DFT results

Within r2SCAN+rVV10, Lu3LiSiS7 (space group P63, #173) is found to have a G-modulus of 39.7 GPa and a Young's modulus (Y) of 101 GPa.
Within r2SCAN meta-GGA, PbGeTeO6 (space group P312) is found to have a G-modulus of 53 GPa and a Young's modulus (Y) of 138 GPa.
Within r2SCAN meta-GGA, double perovskite ScCa2SbO6 is found to have a G-modulus of 95 GPa and a Young's modulus (Y) of 239 GPa.
TiLi2F6 (space group P-31m, #162) was studied in r2SCAN meta-GGA, where its G-modulus equals 45.1 GPa and its Young's modulus (Y) equals 111 GPa.
Ag11Yb3 (space group Amm2, #38) was studied in r2SCAN meta-GGA, where its G-modulus equals 20 GPa.
TaLiTeO6 (space group R3, #146) was studied in r2SCAN meta-GGA, where its G-modulus equals 109 GPa and its Young's modulus (Y) equals 253 GPa.
Within r2SCAN meta-GGA, TaNdO4 (space group P21/c, #14) is found to have a G-modulus of 50 GPa and a Young's modulus (Y) of 136 GPa.
Within r2SCAN meta-GGA, CdAu2O4 (space group I41/a) is found to have a G-modulus of 50 GPa and a Young's modulus (Y) of 132 GPa.
Within r2SCAN meta-GGA, Li2PdZnGa2 (space group P-3m1) is found to have a G-modulus of 37 GPa and a Young's modulus (Y) of 96 GPa.
ZrPdSe2S2 (space group R-3m, #166) (NM calculation) was studied in r2SCAN+rVV10, where its G-modulus equals 19.2 GPa and its Young's modulus (Y) equals 49.3 GPa.
Within r2SCAN meta-GGA, Na2Sr2Ti4VSi2O16(PO4) (space group Pc) is found to have a G-modulus of 45 GPa and a Young's modulus (Y) of 110 GPa.
Within r2SCAN meta-GGA, VNaO3 (space group Pm, #6) is found to have a G-modulus of 31.5 GPa and a Young's modulus (Y) of 81 GPa.
Li3LuAs2 (space group P-3m1) was studied in r2SCAN meta-GGA, where its G-modulus equals 52 GPa.
RbF3 (space group Cmcm, #63) was studied in r2SCAN+rVV10, where its G-modulus equals 10.7 GPa and its Young's modulus (Y) equals 28.4 GPa.
GeF3 (space group R-3, #148) was studied in r2SCAN meta-GGA, where its G-modulus equals 16 GPa and its Young's modulus (Y) equals 39 GPa.
CdAu2Ti (space group Fm-3m, #225) was studied in DFT (PBEsol), where its G-modulus equals 30 GPa and its Young's modulus (Y) equals 85 GPa.